Simulation summary

Crystal	Space group	Case	Functional	Remark	Ionization energy [eV]
tetragonal TlCuTe(001) surface	P4/nmm, no. 129	-	r²SCAN+rVV10	-	3.24
orthorhombic BaCuBr$_3$(001) surface	Pnma, no. 62	-	r²SCAN+rVV10	-	5.76
MgSiTeO6	P-31c	(0001) surface	r2SCAN	-	6.60
tetragonal CuAl$_3$As$_2$Te$_2$(001) surface	P$\bar{4}$m2, no. 115	-	r2SCAN	-	5.61
chalcopyrite magnesium silicon diphosphide(110) surface	-	-	r2SCAN	-	5.64
Mg3Nb2O8	C2/c	(110) surface	r2SCAN	-	7.29
CsGaS$_2$-mC16(010) surface	-	-	r²SCAN+rVV10	-	4.92
tetragonal CaCdSe$_2$(100) surface	P$\bar{4}$m2, no. 115	-	r²SCAN+rVV10	-	5.90
tetragonal Ba$_3$TiO$_5$(101) surface	I4/mcm, no. 140	-	r2SCAN	-	4.32
orthorhombic Ba$_2$CuO$_3$(001) surface	Immm, no. 71	-	r²SCAN+rVV10	-	2.03
DyCuOSe	P4/nmm	(102) surface	r2SCAN	4f levels left out	3.97
Cs3YTe3	C2/m	(11-1) surface	r2SCAN	-	3.97
thortveitite-type Cd2As2O7	C2/m	(110) surface	r2SCAN	-	7.52
Sm3SiS6Cl	P21	(100) surface	r2SCAN	4f levels left out	5.48
monoclinic NdIO$_5$(11$\bar{2}$) surface	C2/c, no. 15	-	r2SCAN	4f levels left out	6.95
Sc2Sn2O7	P21/m	(001) surface	r²SCAN+rVV10	-	7.25